Calculations on the reaction C2H5* + H* → C2H6(g) (recombinative desorption) at two bonded surface atoms (Ga-C2H5 and Sb-H) on otherwise clean GaSb(110) surface (1.58 nm² slab cell) with transition-state theory on rev-vdW-DF2//r2SCAN+rVV10 (remark: r2SCAN+rVV10 missed its lab check on barriers) yield a log k (base 10, s⁻¹), 400 °C of 4.2, a log k (base 10, s⁻¹), 550 °C of 5.7 and a log k (base 10, s⁻¹), 700 °C of 6.8.
With rev-vdW-DF2, we obtain for the reaction HN(CH3)2* → N(CH3)2* + H* on Al-terminated Ni2Al3(10-11) (remark: this method missed its lab check) a reaction barrier measured from the adsorbed reactant of 0.78 eV and an ETS relative to the gas-phase reactant of -0.55 eV.
With HSE06 ΔSCF, we obtain for a Si atom (bonded to 4 O at 1.56 to 1.81 Å; 3.0 Å from the defect's centre; 4.8 Å into the amorphous SiO2 from the interface at the C face (000-1) of 4H-SiC) at an O vacancy (charge +2; 2.5 Å into the amorphous SiO2 from the interface at the C face (000-1) of 4H-SiC) in a stack of 4H-SiC/SiO₂ heterostructure formed on the polar faces (remark: atoms' shifts narrowly missed their lab check; one small model of the interface; atoms move off their sites; the frozen core made Si's shifts 12% too large in test molecules; not converged with the cell's size) a Si 2p core-level shift relative to the same atom in the defect-free structure of 2.12 eV.
Calculations on a surface Al atom (bonded to 4 O, and to Cl of the adsorbate; 1.0 Å below the adsorbate-free surface's top heavy atom) beside intact adsorbed BCl3 on bare, unpassivated amorphous Al₂O₃ (coverage 0.90 × 10¹⁴ cm⁻²) with HSE06 ΔSCF on r2SCAN+rVV10 geometries (remark: its lab check passed, but had no case like this; one small patch, and a learned potential made the glass; its calibration, in a metal, may not carry over; at best metastable, as a reacted form is lower; a bond of the surface opens) yield an EB(Al 2p3/2) (adsorbate-free surface E_vac = 0, calibrated to one experimental line) of 80.91 eV.